With ωB97M(2)//PBE0-D3(BJ), we obtain for the gas-phase reaction PH2(NHMe) → PH + MeNH2 (remark: not checked against measurements; the products need a change of spin) an activation enthalpy at 298 K (one step) of 233.1 kJ/mol.

With r2SCAN, we obtain for the fcc Rh(111) / 4 atomic planes of fcc Ir(111) / fcc Rh(111) junction (listed from the bottom up, strained by up to 0.8%, close-packed rows parallel, the two leads aligned) (remark: an idealized interface; a lower structure may exist) an interlayer spacing (between the Ir and the upper Rh) of 2.21 Å and a shortest Ir-Rh distance (between the Ir and the upper Rh) of 2.70 Å.

Calculations on a C atom (in C2H2; bonded to H and C, and to Al of the surface) of reacted C2H2 (turned into C2H3O (with OH from the slab, on Al)) on amorphous Al2O3 with 7.2 OH groups/nm² (coverage 0.90 per nm²) with HSE06 ΔSCF on r2SCAN+rVV10 geometries (remark: not checked against measurements; one small patch, and a learned potential made the glass; the surface is metastable, as it has a lower form; other products may be lower) yield a core-level C 1s binding-energy shift (relative to C bonded to H and C in gaseous C2H2) of -3.22 eV.

Calculations on Ge-Ge scission by OH⁻(aq) (Ge model cluster: GeH2(OH)-GeH3) (3 further explicit waters, etchant at 1 mol/L, associative path) with r2SCAN-D4/SMD//B3LYP-D4 (remark: this method missed its lab check; the change with temperature is unreliable; ωB97M-V's barriers for Ge and SiGe are far above those from measured etch rates) yield a log10 of the Eyring rate per bond in s⁻¹ (80 °C, 1 mol/L of etchant) of 1.1.

Calculations on single Rh atom on unsupported graphene with one V_C point defect with r2SCAN+rVV10 (remark: this method missed its lab check) yield a binding energy (at its deepest site, against the free atom, positive if bound) of 8.13 eV, an energy relative to the free atom (at the transition state for passing through) of -4.35 eV, an energy relative to bulk Rh (at its deepest site) of -2.34 eV, an energy relative to bulk Rh (at the transition state for passing through) of 1.43 eV, an energy relative to an adatom on the pristine sheet (at its deepest site) of -6.73 eV and an energy relative to an adatom on the pristine sheet (at the transition state for passing through) of -2.96 eV.

Calculations on a phosphorus–hydrogen defect pair (P_S–H_i) in 2H-molybdenum disulfide (2H polytype, at the measured lattice, charge 0, C3v symmetry, local vibrational mode: the highest of 2, mainly a stretch of P-H) with r2SCAN yield a harmonic wavenumber of 2483 cm-1 and a harmonic wavenumber (D in place of the defect's H) of 1784 cm-1.

Calculations on the gas-phase reaction HfCpCl3 + C6H5OH → Hf(OC6H5)CpCl2 + HCl (second reactant: a molecular model of a phenolic hydroxyl; surface modeled: an oxidised carbon mask, or a resist) with ωB97X-D3(BJ) yield a Hf-Cl distance (reacting bond in the first reactant) of 2.35 Å, a Hf-Cl Mayer bond order (reacting bond in the first reactant) of 1.10, a Hirshfeld charge on the Hf in the first reactant of 0.56 e, a H-O distance (reacting bond in the second reactant) of 0.96 Å and a H-O Mayer bond order (reacting bond in the second reactant) of 0.96.

With r2SCAN+rVV10, we obtain for wurtzite Al0.67Sc0.33N co-doped with Mg (4.17% of cation sites) and Ti (4.17% of cation sites) (stress-free, one quasi-random Al28Sc16Ti2Mg2N48 cell) (remark: the same calculation in HSE06 missed its lab check) a calculated band gap (counting any defect levels) of 2.92 eV.

Calculations on a magnesium substitutional on hafnium (Mg_Hf) in baddeleyite-type hafnium oxide (charge -1, spin 1/2, about C1 symmetry, nucleus: O with 2 Hf at 2.16 to 2.23 Å and 1 Mg at 2.17 Å, with the most spin) with PBEsol on HSE06 geometries (remark: this charge is never the stable one) yield an isotropic ¹⁷O hyperfine coupling a of -21.3 MHz, an axial ¹⁷O hyperfine coupling b (A∥ = a + 2b) of -85.7 MHz, a quadrupole coupling eQVzz/h of ¹⁷O of -9.42 MHz and a net spin on the atom (in its Voronoi cell) of 0.591 electrons.

Calculations on the 8-formula-unit perovskite CaTiO3 cell containing 1 Mg and 2 Ta in place of Ti atoms (lowest arrangement found, stress-free, space group P1) with DD-PBE0 on r2SCAN+rVV10 geometries (remark: not checked against measurements) yield a calculated band gap of 4.05 eV.

With rev-vdW-DF2//r2SCAN+rVV10, we obtain for the etch step (*Si)3Si• + Cl2(g) → (*Si)3SiCl + Cl(g) (the dangling bond taking Cl from Cl2) on H-terminated Si(111) (one H per surface Si atom) (1.15 nm² cell) (remark: not checked against measurements; other bonds change too) a desorption energy of the gaseous product of 1.60 eV.

Calculations on an In atom (bonded to 6 O at 2.08 to 2.24 Å) in amorphous In-Ga-Zn oxide (In:Ga:Zn = 4:2:3) (defect-free, quenched sample 5) with LAK on r2SCAN geometries (remark: such values missed their lab check, which had only other elements; a learned potential made the glass) yield a quadrupole coupling C_Q of ¹¹⁵In of -229 MHz.

With HSE06 on r2SCAN geometries, we obtain for an O atom (bonded to 1 In, 1 Ga and 1 Zn at 1.83 to 2.18 Å) in glassy InGaZnO4 (defect-free, quenched sample 4) (remark: such values missed their lab check; a learned potential made the glass) a quadrupole coupling C_Q of ¹⁷O of 5.50 MHz.

Calculations on a silicon monovacancy (V_Si) in titanium disilicide (Cmcm, No. 63) (site of multiplicity 4 and symmetry m2m, lowest such form found) with r2SCAN + dilute-defect thermodynamics with r2SCAN vibrations (remark: this method missed its lab check on diffusion in compounds) yield a log10 of the equilibrium concentration per lattice site at 400 °C (stoichiometric crystal) of -6.5, a log10 of the equilibrium concentration per lattice site at 400 °C (0.2 at.% excess Si) of -8.7 and a log10 of the equilibrium concentration per lattice site at 400 °C (0.2 at.% excess Ti) of -2.3.

With CCSD(T)//ωB97X-D3(BJ), we obtain for the gas-phase dissociative electron attachment e⁻ + AsO2I → AsOI + O⁻ (remark: not checked against measurements) a thermochemical threshold energy at 0 K of 1.69 eV.

Calculations on rutile TiO2 ((100) film clamped to the lattice of RuO2, space group Pnn2) with PBEsol (remark: not checked against measurements) yield a lowest zone-center optical phonon (24-atom cell, no LO-TO splitting) of 72 cm-1 and a highest zone-center optical phonon (24-atom cell, no LO-TO splitting) of 824 cm-1.

Calculations on an O atom (bonded to 1 In and 3 Ga; 2.81 Å from the defect) at an O vacancy holding one H (charge +1; as H on metal; the missing O was bonded to 1 In and 3 Ga; nearest metals Ga at 2.1 Å, Ga at 2.1 Å, In at 2.2 Å, Ga at 2.4 Å and Ga at 3.2 Å) in amorphous ternary oxide containing indium and gallium in a mole ratio of 1 to 2 with HSE06 on r2SCAN geometries (remark: such values missed their lab check; a learned potential made the glass) yield a quadrupole coupling C_Q of ¹⁷O of 4.50 MHz.

Calculations on MoOCl4 adsorbed on a full inhibitor layer of acetic acid (bound by AcOH → C2H3O* + O* + ½ H2; 3.9 per nm²), less one molecule per cell, on clean Mo(110) (1.54 nm² cell, gas at 10 Pa) with transition-state theory on r2SCAN+rVV10 (remark: not checked against measurements; with estimated vibrations) yield a log10 of the equilibrium fractional coverage by the intact molecule, ignoring reactions (400 °C) of 0.0.

With B3LYP-D4/C-PCM, we obtain for the intermediate in the aqueous cleavage of the Ge-O bond of Ge(OH)3-OSiH3 (a cluster model of SiGe's oxide) by H2O2 (keeping its O-O bond) (3 further explicit waters, etchant at 1 mol/L, associative path; at this point: adduct) a Ge-O distance (bond to the leaving group) of 1.851 Å.

Calculations on Fe substituting for In at the I2 intrinsic stacking fault on (0001) in indium nitride (P63mc, No. 186) (charge 0) with r2SCAN yield a Bader charge of Fe (on the site nearest the fault plane) of 1.52 e, a distance from Fe to its nearest atom (on the site nearest the fault plane) of 2.002 Å, a Bader charge of Fe (far from the fault) of 1.54 e, a distance from Fe to its nearest atom (far from the fault) of 1.992 Å and a relaxation volume (far from the fault) of -8.5 Å³.

Calculations on a hydrogen–nitrogen defect pair (H_i–N_i) in aluminum nitride (in its lowest form at each charge) with r2SCAN (remark: not checked against measurements) yield a transition level above valence band (+1/0) of 1.36 eV, a pressure coefficient of the transition level's height above the valence band (+1/0) of -7 meV/GPa and a pressure coefficient of the transition level's depth below the conduction band (+1/0) of 50 meV/GPa.

With PBEsol on HSE06 geometries, we obtain for a vacancy of Ge in rutile GeO2 (P42/mnm) (charge 0, spin 1, about Cs symmetry, nucleus: Ge with 6 O at 1.73 to 2.17 Å, 2.96 Å from the atom with the most spin) (remark: a lower, rearranged state exists; the state is in doubt; the ground state is unsure) a quadrupole coupling eQVzz/h of ⁷³Ge of 48.7 MHz and a net spin on the atom (in its Voronoi cell) of 0.009 electrons.

Calculations on vacancy-mediated migration of nickel in ditantalum nitride (P-31m, No. 162) (on Ta's site, paired with a vacancy of Ta) with r2SCAN yield a Bader charge of Ni (in the lowest state) of 0.05 e, a magnetic moment of Ni (in the lowest state) of 0.0 μB, a relaxation volume (in the lowest state) of -7.2 Å³ and a shortest Ni-N distance (in the lowest state) of 1.94 Å.

Calculations on the reaction HfCl4 → HfCl3* + Cl* (opening one of the surface's Si-O bonds) on SiO2 (amorphous, 4.1 surface F per nm²) (1.45 nm² cell) with rev-vdW-DF2//r2SCAN+rVV10 (remark: not checked against measurements; one patch of a glass that a learned potential made; the slab has a lower form) yield a reaction energy (from the separated reactants to the adsorbed products) of -0.48 eV.

Calculations on the gas-phase dissociation H2S2 → SH + SH (parent molecule: disulfane) with PBE0-D3(BJ)//ωB97X-D3(BJ) (remark: not checked against measurements) yield a bond dissociation energy at 0 K of 2.71 eV.

With r2SCAN, we obtain for an O atom (bonded to 3 In and 1 Ga; 3.19 Å from the defect) at an O vacancy (charge +2; the missing O was bonded to 2 In, 1 Ga and 1 Zn; nearest metals Ga at 2.3 Å, In at 2.3 Å, In at 2.5 Å, Zn at 2.7 Å and In at 3.6 Å) in amorphous In-Ga-Zn oxide (In:Ga:Zn = 4:1:1) (remark: such values missed their lab check; a learned potential made the glass; includes a lasting rearrangement of the glass) a quadrupole coupling C_Q of ¹⁷O of 3.86 MHz and a field-gradient asymmetry η of 0.48.

Calculations on O vacancy near the amorphous HfO2/amorphous InGa3Zn2O8 interface (0.7 Å into the amorphous InGa3Zn2O8 from interface 1, total charge 0, reaction: the O vacancy + H2 → 2 H on its cations) with RPBE (remark: one path at one site in one model; an end point may not be fully relaxed; not checked against measurements) yield an energy of the initial state relative to the neutral site alone and H2 in the gas of 0.75 eV.

With transition-state theory on rev-vdW-DF2//r2SCAN+rVV10, we obtain for the reaction [C4H9S]* + MoO2Cl2 → Cl* + [C4H9S]MoO2Cl at a full inhibitor layer of butanethiol (bound by BuSH → C4H9S* + ½ H2; 5.4 per nm²) on clean Pt(111) (1.67 nm² cell, gas at 10 Pa) (remark: not checked against measurements; from a constrained structure, not a true saddle; the top may be a constrained point on the way into the layer; with estimated vibrations) a Arrhenius activation energy of the reaction from the adsorbed state (400 °C) of 2.08 eV, a log10 of the rate constant of the reaction from the adsorbed state in s⁻¹ (400 °C) of -3.4 and a log10 of the reaction probability per collision (400 °C) of -17.1.

Calculations on a shorted capacitor of wurtzite GaN (0001) between Si-ended NiSi2(111) electrodes (8 cation planes thick, fluorite-type NiSi2 strained to fit the film, abrupt single-domain model, planes counted from the interface that the polarization points away from) with r2SCAN+rVV10 (remark: not checked against measurements) yield an out-of-plane polar cation-anion offset in cation plane 7 of 0.65 Å and an out-of-plane polar cation-anion offset in cation plane 8 of 0.69 Å.

Calculations on SiClOC(CH3)(CHC(CH3)(O)) on an IrSi(011) surface with an outermost Si layer (Miller indices for b < a < c) with rev-vdW-DF2 yield a net Bader charge on the adsorbate of -0.69 e, a work function change on adsorption (one adsorbate per 1.57 nm²) of -0.04 eV and a highest harmonic wavenumber of the adsorbate of 3062 cm-1.

Calculations on gaseous PN (name: phosphorus mononitride) with ωB97M-V without VV10//ωB97X-D3(BJ) yield a dipole moment of 3.06 D and a mean static electronic polarizability of 4.19 Å³.

Calculations on a surface W atom (bonded to 10 W, and to O, C and Mo of the adsorbate; 0.1 Å above the adsorbate-free surface's top heavy atom) beside the adsorbed product of the step Mo(CO)6 → Mo(CO)5* + CO* on clean W(110) (coverage 0.88 per nm²) with PBEsol ΔSCF on r2SCAN+rVV10 geometries (remark: its lab check passed, but had no case like this; the product may have lower forms) yield a core-level W 4f7/2 binding energy (from the Fermi level, calibrated to one measured line) of 31.45 eV and a core-level W 4f7/2 binding-energy shift (relative to the substrate's own line) of 0.06 eV.